First-principles data

DD-RSH-CAM gives Re_Si in 3C-silicon carbide a ZPL (e⁻ capture at q = +2) of 2.10 eV, a relaxation energy for electron capture in charge state +2 of 0.35 eV, an average phonon energy for electron capture in charge state +2 of 99 meV, a lower bound on the Huang–Rhys factor S for electron capture in charge state +2 of 3.6, a classical barrier for electron capture by multiphonon emission at a center of charge +2 of 2.16 eV and a peak photon energy emitted if electron capture by the +2 charge state is radiative of 1.75 eV.
DD-RSH-CAM predicts that Au_Hf in baddeleyite-type hafnium oxide has a zero-phonon line for hole capture in charge state -2 of 3.83 eV, a lattice reorganization energy λ (h⁺ capture, initial q = -2) of 1.38 eV, an average phonon energy for hole capture in charge state -2 of 65 meV, a lower bound on the HR factor for hole capture at charge -2 of 21.1, a classical barrier ΔE_b for non-radiative hole capture in the -2 charge state of 1.10 eV and a photoluminescence peak energy for radiative recombination of a valence-band hole with the defect in charge state -2 of 2.46 eV.
DD-RSH-CAM predicts that Ta_Al in ordered Ga0.125Al0.875N in Cm (ordered-alloy cell, site 4b, N coordination number 4, mean interatomic distance to these N atoms 1.89 Å) has a zero-phonon line for hole capture in charge state +1 of 3.81 eV, a lattice reorganization energy λ (h⁺ capture, initial q = +1) of 0.84 eV, an average phonon energy for hole capture in charge state +1 of 87 meV, a lower bound on the HR factor for hole capture at charge +1 of 9.6, a classical barrier ΔE_b for non-radiative hole capture in the +1 charge state of 2.65 eV and a photoluminescence peak energy for radiative recombination of a valence-band hole with the defect in charge state +1 of 2.98 eV.
r2SCAN with HSE06 band edges gives Ta_Si in α-silicon nitride in P31c (Wyckoff position 6c, coordinated by 4 N at an average distance of 1.74 Å) (remark: this method missed its lab check on levels) a zero-phonon line for hole capture in charge state 0 of 3.59 eV, a lattice reorganization energy λ (h⁺ capture, initial q = 0) of 0.72 eV, an average phonon energy for hole capture in charge state 0 of 111 meV, a lower bound on the HR factor for hole capture at charge 0 of 6.5, a classical barrier ΔE_b for non-radiative hole capture in the 0 charge state of 2.88 eV and an emission bandwidth at 300 K for hole capture by a center of charge 0 of 0.67 eV.
DD-RSH-CAM gives Ru on Zr's site in monoclinic ZrO2 in P21/c a zero-phonon line for hole capture in charge state -1 of 3.25 eV, a lattice reorganization energy λ (h⁺ capture, initial q = -1) of 0.92 eV, an average phonon energy for hole capture in charge state -1 of 73 meV, a lower bound on the HR factor for hole capture at charge -1 of 12.5, a classical barrier ΔE_b for non-radiative hole capture in the -1 charge state of 1.47 eV and a photoluminescence peak energy for radiative recombination of a valence-band hole with the defect in charge state -1 of 2.33 eV.
r2SCAN with HSE06 band edges + a polaron self-interaction correction gives Zr on Ge's site in alpha-quartz GeO2 in P3121 a ZPL (e⁻ capture at q = +1) of 4.38 eV, a relaxation energy for electron capture in charge state +1 of 1.89 eV, an average phonon energy for electron capture in charge state +1 of 44 meV, a lower bound on the Huang–Rhys factor S for electron capture in charge state +1 of 42.6, a classical barrier for electron capture by multiphonon emission at a center of charge +1 of 0.83 eV and a luminescence band width at 300 K for capture of an electron by the defect with charge +1 of 0.82 eV.
r2SCAN+rVV10 with HSE06 band edges gives C_Sb in rhombohedral antimony telluride (remark: an unsure finite-size correction; a charge may not be stable; this method missed its lab check on levels) a zero-phonon line for hole capture in charge state -1 of 0.23 eV, a lattice reorganization energy λ (h⁺ capture, initial q = -1) of 0.06 eV and an emission bandwidth at 300 K for hole capture by a center of charge -1 of 0.13 eV.
HSE06 predicts that S_Si in silicon (Si) has a ZPL (e⁻ capture at q = +2) of 0.68 eV.
r2SCAN+rVV10 with HSE06 band edges gives La_Mo in 2H-molybdenum disulfide (remark: the carriers may be the host's own; not converged with the cell's size; this method missed its lab check on levels) a ZPL (e⁻ capture at q = 0) of 1.06 eV, a relaxation energy for electron capture in charge state 0 of 0.02 eV and a luminescence band width at 300 K for capture of an electron by the defect with charge 0 of 0.07 eV.
DD-RSH-CAM gives As_In in indium phosphide (InP) a ZPL (e⁻ capture at q = +2) of 0.78 eV, a relaxation energy for electron capture in charge state +2 of 0.23 eV, an average phonon energy for electron capture in charge state +2 of 31 meV, a lower bound on the Huang–Rhys factor S for electron capture in charge state +2 of 7.4, a classical barrier for electron capture by multiphonon emission at a center of charge +2 of 0.32 eV and a peak photon energy emitted if electron capture by the +2 charge state is radiative of 0.55 eV.
DD-RSH-CAM predicts that N on O's site in YAG (Y3Al5O12) in Ia-3d (remark: this method missed its lab check on levels) has a zero-phonon line for hole capture in charge state -1 of 4.08 eV, a lattice reorganization energy λ (h⁺ capture, initial q = -1) of 1.31 eV, an average phonon energy for hole capture in charge state -1 of 71 meV, a lower bound on the HR factor for hole capture at charge -1 of 18.6, a classical barrier ΔE_b for non-radiative hole capture in the -1 charge state of 1.46 eV and a photoluminescence peak energy for radiative recombination of a valence-band hole with the defect in charge state -1 of 2.77 eV.
HSE06 predicts that Fe_i in gallium phosphide (GaP) (remark: a lower state may be missing; this method missed its lab check on levels) has a zero-phonon line for hole capture in charge state 0 of 1.76 eV, a lattice reorganization energy λ (h⁺ capture, initial q = 0) of 0.37 eV, a photoluminescence peak energy for radiative recombination of a valence-band hole with the defect in charge state 0 of 1.39 eV and an emission bandwidth at 300 K for hole capture by a center of charge 0 of 0.34 eV.
DD-RSH-CAM gives Ta on Zn's site in zinc-blende ZnSe in F-43m a ZPL (e⁻ capture at q = +2) of 2.00 eV, a relaxation energy for electron capture in charge state +2 of 0.33 eV, an average phonon energy for electron capture in charge state +2 of 26 meV, a lower bound on the Huang–Rhys factor S for electron capture in charge state +2 of 12.5, a classical barrier for electron capture by multiphonon emission at a center of charge +2 of 2.12 eV and a peak photon energy emitted if electron capture by the +2 charge state is radiative of 1.67 eV.
HSE06 gives Ag_Ge in germanium (Ge) (remark: an unsure finite-size correction; this method missed its lab check on levels) a ZPL (e⁻ capture at q = 0) of 0.43 eV.
DD-RSH-CAM gives interstitial Co in wurtzite AlN in P63mc (remark: a lower state may be missing; this method missed its lab check on levels) a ZPL (e⁻ capture at q = +2) of 3.62 eV, a relaxation energy for electron capture in charge state +2 of 0.81 eV, an average phonon energy for electron capture in charge state +2 of 89 meV, a lower bound on the Huang–Rhys factor S for electron capture in charge state +2 of 9.1, a classical barrier for electron capture by multiphonon emission at a center of charge +2 of 2.44 eV and a peak photon energy emitted if electron capture by the +2 charge state is radiative of 2.81 eV.
r2SCAN with HSE06 band edges gives Na on Si's site in GeSi3 in P-4m2 (an ordered alloy, on the 2g site with 2 Si + 2 Ge neighbours at a mean 2.38 Å) (remark: this method missed its lab check on levels) a ZPL (e⁻ capture at q = +1) of 0.65 eV, a relaxation energy for electron capture in charge state +1 of 0.15 eV, an average phonon energy for electron capture in charge state +1 of 24 meV, a lower bound on the Huang–Rhys factor S for electron capture in charge state +1 of 6.3, a classical barrier for electron capture by multiphonon emission at a center of charge +1 of 0.39 eV and a luminescence band width at 300 K for capture of an electron by the defect with charge +1 of 0.22 eV.